Computed values

compound & space group & functional & average nearest-neighbor distance at the 4-coordinate P site [Å] \\
\hline
In6AlAs2P5 & Cm & r²SCAN & 2.544 \\
SrTa2P2O11 & Cm & HSE06 & 1.534 \\